Simulation summary

r2SCAN+rVV10 predicts that a-Ge0.07Te0.38S0.55 (remark: a learned potential made the glass) has an average Born effective charge of Ge of 2.97 e, an average Born effective charge of S of -1.02 e and an average Born effective charge of Te of 0.91 e.